DFT (PBEsol) run on Nb2TaC3 (Immm, no. 71) finished: cell volume per atom = 11.0 Å3/atom
optB88-vdW run on In2Sn2Ni3 (C2/m, no. 12) finished: cell volume per atom = 18.6 Å3/atom
DFT (PBEsol) run on NbNiO2S2 (Pm, no. 6), under 8 GPa pressure finished: cell volume per atom = 12.8 Å3/atom
DFT-LDA run on Al2SbAs (Pmn2_1, no. 31) finished: cell volume per atom = 25.5 Å3/atom